compound; space group; case; method; isotropic ¹³C hyperfine coupling constant [MHz]; axial component b of the carbon-13 hyperfine tensor (A∥ = a + 2b) [MHz]; ∫(ρ↑ − ρ↓) dV over the atom's Voronoi cell [electrons]; Ns↑ − Ns↓ in the atom's PAW sphere [electrons]; l = 1 component of the spin population in the atom's PAW sphere [electrons]
C; Fd-3m; Be on C's site next to Mg on C's site, charge -1, spin 1/2, about Cs symmetry, nucleus: C with 4 C at 1.49 to 1.55 Å, 1.49 Å from the atom with the most spin; hybrid DFT (HSE06); -17.6; 0.98; -0.004; -0.003; -0.009